Computed values

We ran r2SCAN ΔSCF on r2SCAN+rVV10 geometries on a C atom (bonded to 3 H and C) of intact adsorbed EtSH on bare Ta(110) (coverage 0.81 per nm²) (remark: not checked against measurements; at best metastable, as a reacted form is lower; a charge-transfer final state, so the main line may lie higher) and found that its core-level C 1s binding-energy shift (relative to C bonded to 3 H and C in gaseous EtSH, after adding the adsorbate-free surface's work function) is -0.84 eV and its final-state (screening) part of the C 1s shift (relative to C bonded to 3 H and C in gaseous EtSH, after adding the adsorbate-free surface's work function) is -1.97 eV.